First-principles data

compound	case	theory	remark	E$_{seg}$ (best site, relative to the matching site in bulk TiSi$_2$, negative if bound) [eV]
Ru substituting for Ti at the (113) twin boundary in C54 TiSi2	1.4 solute atoms per nm², with a the shortest axis and c the longest	RPBE	not checked against measurements	-1.01